DFT results

We ran DFT-PBEsol on ordered RbZnAs₀.₅P₀.₅ [#187] (1/1 superlattice) and found that its me* is 0.07 m₀. When AuGaS2 [I-42d] is calculated with mTASK, the me* is 0.12 m₀.